Simulation summary

HSE06 hybrid DFT gives Cd3MgO4 [R-3m, no. 166] a calculated E_g^dir of 1.78 eV and a calculated E_g^SOC of 1.69 eV. HSE06 hybrid DFT gives TlSr2RhNb2O9 [P-3m1] a calculated E_g^dir of 2.96 eV. r2SCAN+U gives KFeMo2O8 [P-3m1] a calculated E_g^dir of 2.92 eV. HSE06 hybrid DFT gives Li2Nb4O11 [C2/c, no. 15] a calculated E_g^dir of 4.43 eV, a calculated E_g^SOC of 4.19 eV, a ρ of 4.59 g/cm³ and an energy relative to competing phases of 41 meV atom⁻¹.